First-principles data

Task: estimate the LAK result for Sn2SrAs2 in R-3m, rhombohedral (with the lattice vectors of NaSn2As2) (remark: doubtful).
Answer: density of states within about 0.2 eV of the Fermi energy 0.054 states/eV per atom

Task: estimate the DFT-r2SCAN result for MgSnGe2Sb4 in Cm (-3% uniaxial strain along [010]).
Answer: density of states within about 0.2 eV of the Fermi energy 0.337 states/eV per atom and axial stress under uniaxial loading (tensile positive) -3.436 GPa

Q: What does WC give for OsAgS3 in R3c (+2% biaxial strain in the (0001) plane)?
A: The density of states within about 0.2 eV of the Fermi energy is 0.695 states/eV per atom, the strain energy per atom is 4.786 meV atom⁻¹ and the mean in-plane stress (negative in compression) is 2.285 GPa.

Q: What does DFT-r2SCAN give for Co4NaKSe4 in C2/m, monoclinic?
A: The density of states within about 0.2 eV of the Fermi energy is 0.450 states/eV per atom, the spin polarization around the Fermi energy is 3.00 % and the largest local magnetic moment (spin contribution) is 1.944 μ_B.

Task: estimate the DFT-PBEsol result for Ni6VNb in C2/m, monoclinic (uniaxial strain ∥ [001]: -2%).
Answer: density of states within about 0.2 eV of the Fermi energy 0.533 states/eV per atom, strain energy per atom 2.375 meV atom⁻¹ and axial stress under uniaxial loading (tensile positive) -3.224 GPa

Task: estimate the DFT-PBE result for Pd3Ni3GeSi2 in P-6.
Answer: density of states within about 0.2 eV of the Fermi energy 0.248 states/eV per atom

Task: estimate the MS2 result for IrCu2Al6 in P2/m.
Answer: density of states within about 0.2 eV of the Fermi energy 0.327 states/eV per atom

Q: What does DFT-r2SCAN give for MoReS2Te2 in P-6m2?
A: The density of states within about 0.2 eV of the Fermi energy is 0.435 states/eV per atom.

Task: estimate the DFT-PBEsol result for MnP-type FeP in Pnma (remark: doubtful).
Answer: density of states within about 0.2 eV of the Fermi energy 0.259 states/eV per atom

Task: estimate the DFT-r2SCAN result for La2Ag4MgCd in P4/mmm.
Answer: density of states within about 0.2 eV of the Fermi energy 0.936 states/eV per atom

Q: What does DFT-PBEsol give for PtNiTe2 in P-3m1 (-1.5% uniaxial strain along [1-100])?
A: The density of states within about 0.2 eV of the Fermi energy is 0.639 states/eV per atom.

Task: estimate the LDA (VWN) result for a sheet of TiSnSe4 (remark: doubtful).
Answer: density of states within about 0.2 eV of the Fermi energy 0.213 states/eV per atom